Simulation summary

compound & case & theory & remark & infrared intensity (per cell, field normal to the surface) [km/mol] \\
\hline
α-cristobalite SiO2(101) with a single-silanol density of 4.9 nm⁻² & band of the antisymmetric deformation of CH3 bonded to O (4 modes per cell) at the reacting site after the step O-Hf(OMe)3* → O-HfH(OMe)2* + H2C=O (earlier: Hf(OMe)4 monomer binds at O-H and loses OMe as MeOH), 1.6 nm² supercell & DFT (PBEsol) & not checked against measurements; another conformer than in r2SCAN+rVV10; the product may have lower forms & 5.5 \\
Ru(0001) with 0.25 ML of O in hcp hollows, (2×2) & band of the C-H stretch of CH3 bonded to N (the 2nd highest in wavenumber of 3 such; one mode per cell) at the reacting site after the step Ti(NMe2)4 → Ti(NMe2)3* + NMe2*, 1.0 nm² supercell & rev-vdW-DF2 & not checked against measurements; the product may have lower forms & 1.7 \\
silicon (100)-(2×1) surface with one OH group and one hydrogen atom per dimer and the groups lined up on one side of the row & band of the symmetric Hf-Cl stretch of Cl bonded to Hf (mixed with the motion of the slab's own bonds; one mode per cell) at the reacting site after the step O-H* + O-HfCl3* → (O)2HfCl2* + HCl (earlier: HfCl4 binds at O-H and loses Cl as HCl), 1.2 nm² supercell & DFT (PBEsol) & not checked against measurements; the product may have lower forms; less sure, as it couples to atoms that were held & 17 \\
β-Si3N4(0001) (NH2: 6.0 nm⁻², NH: 6.0 nm⁻²) & band of the twist of NH2 bonded to Hf and Si (one mode per cell) at the reacting site after the step N-H* + Hf(NEtMe)4 → N-Hf(NEtMe)3* + HNEtMe, 1.5 nm² supercell & DFT (PBEsol) & not checked against measurements; the product may have lower forms & 1.6 \\
Mo(110) with no preadsorbed species & band of the W-F stretch of F bonded to W (one mode per cell) at the reacting site after the step WF4* → WF3* + F* (earlier: WF6 dissociates at its bond to F, then the fragment gives F to the face), 1.1 nm² supercell & r2SCAN+rVV10 & not checked against measurements; the product may have lower forms & 99 \\
hydroxylated m-HfO2(-111) surface (OH coverage: 2.3 nm⁻² terminal, 2.3 nm⁻² bridging) & band of the rock of CH3 bonded to C (mixed with the twist of CH2 bonded to Al and C; the higher in wavenumber of 2 such; one mode per cell) at the reacting site after the step O-H* + AlEt3 → O-AlEt2* + C2H6, 1.3 nm² supercell & DFT (PBEsol) & not checked against measurements; the product may have lower forms & 0.9 \\
amorphous InGaZnO4 surface carrying 6.9 × 10¹⁴ OH/cm² & band of the Ga-O stretch of O bonded to Ga and Si (one mode per cell) at the reacting site before the step O-H* + O-SiH2(NEt2)* → (O)2SiH2* + HNEt2 (earlier: SiH2(NEt2)2 binds at O-H and loses NEt2 as HNEt2), 1.2 nm² supercell & rev-vdW-DF2 & not checked against measurements; one small patch, and a learned potential made the glass & 9.3 \\